First-principles data

formula; space group; system; functional; remark; result
MgRuAs; Pnma; neutral Mg-on-Ru antisite, 24-atom cell; DFT (r2SCAN); -; density of states within about 0.4 eV of the Fermi level 0.390 states/eV per atom
VRuNiGa; I-4m2; Fe substituting for Ni, 1 in 8; DFT-PBEsol; -; substitution energy 0.2 eV
CuNiRu2; P2/m; substitutional Fe impurity at the Ni site, 1-in-8 replacement; DFT-PBEsol; -; "density of states within about 0.4 eV of the Fermi level 1.245 states/eV per atom; spin polarisation near the Fermi level -0.20 %; net spin moment of the cell 2.741 μB; largest spin moment on one atom 2.527 μB"
Pt14HfMg; P4/mmm; neutral missing Pt atom (site 5 of 5), 32-atom simulation cell; DFT-PBEsol; -; density of states within about 0.4 eV of the Fermi level 1.049 states/eV per atom
U4ReOsAl6; P-3m1; -; DFT-PBEsol; -; "lattice constant a 5.215 Å; lattice constant c 8.982 Å; density 11.70 g/cm³; mean distance to the nearest neighbour 2.762 Å; shortest distance between two atoms 2.599 Å"
Mo2Hf2C3Si; P3m1; substitutional P impurity at the C site (site 1 of 6), doped with 16.7% phosphorus; DFT (r2SCAN); -; "lattice constant a 3.225 Å; lattice constant c 23.64 Å; mean distance from the doped site to its 6 nearest neighbours 2.640 Å; change in volume per atom 5.222 %"
Cu2Tl2GeTe4 (110); Fmm2; 4.1 Å thin film; HISS; -; ionization potential 5.7 eV
Bi5Se8; F-43m; (001) surface, 17.9 Å film; DFT (r2SCAN); -; work function 5.4 eV
AuCs2As; Cmcm; -; hybrid DFT (HSE06); -; "calculated widest gap near the Fermi level 1.452 eV; calculated gap between filled and empty levels 1.452 eV"
SnAg3 (100); I4/mmm; 8.4 Å thin film; hybrid DFT (HSE06); -; work function 4.3 eV
V2MgO4; I4_1/amd; substitutional Bi impurity at the vanadium site, 1-in-8 replacement; DFT-PBEsol; -; "density of states within about 0.4 eV of the Fermi level 0.560 states/eV per atom; spin polarisation near the Fermi level -4.34 %; net spin moment of the cell 1.08 μB; largest spin moment on one atom 1.575 μB"
ordered In0.2Al0.8P0.2As0.8; Imm2; neutral H interstitial defect, 50-atom cell, chemical potentials of the pure elements; hybrid DFT (HSE06); doubtful: it includes the strain energy of another functional's geometry; formation energy 2.2 eV